Calculated properties

r2SCAN+D3(BJ) gives a neutral Ga vacancy (site 3 of 3) in Ga3BN2As2 [Cm] (32-atom cell) a density of states within about 0.4 eV of the Fermi level of 0.112 states/eV per atom.